Simulation summary

When LaIrO3 [Pnma] is calculated with DFT (r2SCAN), the formation energy is -2.23 eV/atom.
When rhombohedral Ba4ZnO [#166] is calculated with DFT (r2SCAN), the formation energy is -0.82 eV/atom.
We ran r2SCAN+rVV10 on triclinic Na6ZnZr3Si2O8(PO4)4 [#1] and found that its formation energy is -2.80 eV/atom.
We ran DFT (r2SCAN) on monoclinic Zn3Sb2O8 [#15] and found that its formation energy is -1.61 eV/atom.
We ran r2SCAN+rVV10 on triclinic Ag15AuSn8Te16Se8 [#1] and found that its formation energy is -0.14 eV/atom.
We ran r2SCAN+rVV10 on monoclinic In2S5 [#12] and found that its formation energy is -0.33 eV/atom.
When tetragonal Nb4W2Mo3 [#139] is calculated with DFT (r2SCAN), the formation energy is -0.11 eV/atom.
When K2(NO2)(NO3) [Ima2] is calculated with DFT (r2SCAN), the formation energy is -1.00 eV/atom.
We ran r2SCANh on tetragonal WCd7Zn8Sn16Sb32 [#81] and found that its formation energy is -0.06 eV/atom.
We ran r2SCAN+U on monoclinic Gd2W4O15 [#14] and found that its formation energy is -2.64 eV/atom.
We ran DFT (r2SCAN) on tetragonal BaLa2ZnO5 [#140] and found that its formation energy is -3.07 eV/atom.
When orthorhombic YZr2Ga [#63] is calculated with r2SCAN+rVV10, the formation energy is -0.36 eV/atom.
We ran DFT (r2SCAN) on Ba3Ga2O6 [I4/mmm] and found that its formation energy is -2.54 eV/atom.
When monoclinic FeV2S4 [#12] is calculated with DFT (r2SCAN), the formation energy is -1.04 eV/atom.
We ran hybrid DFT (HSE06) on LiScB2O5 [P-1] and found that its formation energy is -2.79 eV/atom.
We ran DFT (r2SCAN) on orthorhombic Ti3Mn [#71] and found that its formation energy is -0.06 eV/atom.